DFT results

Within LDA, CdTe (+1.5% uniaxial strain along [110]) is found to have a strain energy per atom of 0.993 meV/atom and a uniaxial stress (tension positive) of 0.630 GPa.

Within r²SCAN, VTaO5 [C2/c] is found to have a formation enthalpy of -2.80 eV per atom.

CaCuO2 [P4/mmm] (+3% biaxial strain in the (100) plane, other dimensions held) was studied in HSE06, where its frequency of the lowest Γ-point optical mode (negative values denote imaginary frequencies) equals 115.8 cm⁻¹.

Within r²SCAN, LuAlB₂O₆ [R3̄] (remark: doubtful) is found to have a reciprocal of the direction-averaged inverse hole effective mass of 2.294 m0.

CdZn4S2Te3 [R3m] (-0.8% biaxial strain in the (10-10) plane) was studied in r²SCAN (remark: without LO-TO splitting), where its highest phonon wavenumber at q = 0 (without LO–TO splitting) equals 326 cm⁻¹.

shirokshinite (K₀.₅Na₀.₅MgSi₂O₅F) (-4.5% uniaxial strain along [100]) was studied in r2SCAN+D3(BJ), where its calculated band-gap energy equals 6.13 eV.

Within r2SCAN+D3(BJ)-ATM, Ca₂LaBiO₆ [C2/m] (on the lattice of Ca2LaNbO6) is found to have a frequency of the lowest Γ-point optical mode (negative values denote imaginary frequencies) of -89.50 cm⁻¹, an average electronic part of the relative permittivity of 4.141 and a zero-frequency electronic refractive index (directional average) of 2.035.

Within HSE06, Nb₃MoRu₂ [Cmmm] (+1.5% biaxial strain in the (001) plane) is found to have a cell volume per atom of 16.1 A^3/atom.

Hf₄InC₂Se [P6̄m2] was studied in PET-OMAD-S (machine-learned potential), where its formation enthalpy equals -1.01 eV per atom.

triclinic BiNbO₄ was studied in r²SCAN, where its ε(0) equals 45.7. Experimentally, BiNbO4 (phase not stated) has a static permittivity of 41.5 (ceramic, at 4.8 GHz).

Rb₂In₂PbSn [P4mm] was studied in r²SCAN, where its unit-cell parameter a equals 4.958 Å, its cell length c equals 8.956 Å, its D_calc equals 5.478 g/cm³, its mean distance to the closest neighbouring atom equals 3.281 Å, its minimum first-shell coordination distance d_min of Rb equals 3.705 Å and its d_max from Rb to its first coordination shell equals 4.104 Å.

Pt5Li [C2/m] was studied in GGA-PBEsol, where its formation enthalpy equals -0.24 eV per atom.